Simulation summary

G0W0@ωB97X-D3(BJ)//ωB97X-D3(BJ) gives gaseous SnF(hmds) (name: (bis(trimethylsilyl)amido)fluorotin) (remark: not checked against measurements) a binding energy of occupied level 14, counted from the highest, with levels of like energy grouped of 14.7 eV, a binding energy of occupied level 15, counted from the highest, with levels of like energy grouped of 15.0 eV, a binding energy of occupied level 16, counted from the highest, with levels of like energy grouped of 16.1 eV, a binding energy of occupied level 17, counted from the highest, with levels of like energy grouped of 16.3 eV, a binding energy of occupied level 18, counted from the highest, with levels of like energy grouped of 21.9 eV and a binding energy of occupied level 19, counted from the highest, with levels of like energy grouped of 22.3 eV.
G0W0@ωB97X-D3(BJ)//ωB97X-D3(BJ) predicts that gaseous In(NEtMe)3 (name: tris(ethylmethylamido)indium) (remark: not checked against measurements) has a binding energy of occupied level 14, counted from the highest, with levels of like energy grouped of 14.8 eV, a binding energy of occupied level 15, counted from the highest, with levels of like energy grouped of 15.3 eV, a binding energy of occupied level 16, counted from the highest, with levels of like energy grouped of 15.7 eV, a binding energy of occupied level 17, counted from the highest, with levels of like energy grouped of 16.1 eV, a binding energy of occupied level 18, counted from the highest, with levels of like energy grouped of 18.8 eV and a binding energy of occupied level 19, counted from the highest, with levels of like energy grouped of 19.2 eV.